DFT results

LiTaO3 in R3c, LiNbO3-type structure, in biaxial tension in (11-20), equal strains in the plane, free along its normal by RPBE (remark: the structure may change to another form before the highest stress; past the first instability in r2SCAN) => mean in-plane true stress σ_∥ (biaxial ε = 14%) 11.0 GPa
tungsten carbide in P-6m2, No. 187, WC-type structure, in biaxial tension in (0001), equal strains in the plane, free along its normal by r2SCAN meta-GGA => mean in-plane true stress σ_∥ (biaxial ε = 0.8%) 7.08 GPa, mean in-plane true stress σ_∥ (biaxial ε = 2%) 16.8 GPa, mean in-plane true stress σ_∥ (biaxial ε = 4%) 30.8 GPa, mean in-plane true stress σ_∥ (biaxial ε = 6%) 42.3 GPa, mean in-plane true stress σ_∥ (biaxial ε = 8%) 51.5 GPa, mean in-plane true stress σ_∥ (biaxial ε = 10%) 58.8 GPa
indium(III) arsenide in F-43m, No. 216, in biaxial tension in (111), equal strains in the plane, free along its normal by RPBE => mean in-plane true stress σ_∥ (biaxial ε = 24%) 7.26 GPa
ZrN in Fm-3m, in biaxial tension in (111), equal strains in the plane, free along its normal by r2SCAN meta-GGA (remark: past the first instability in r2SCAN) => mean in-plane true stress σ_∥ (biaxial ε = 12%) 40.6 GPa, mean in-plane true stress σ_∥ (biaxial ε = 14%) 44.0 GPa, mean in-plane true stress σ_∥ (biaxial ε = 16%) 46.3 GPa, mean in-plane true stress σ_∥ (biaxial ε = 17.2%) 46.8 GPa, mean in-plane true stress σ_∥ (biaxial ε = 18%) 46.8 GPa, mean in-plane true stress σ_∥ (biaxial ε = 19%) 45.3 GPa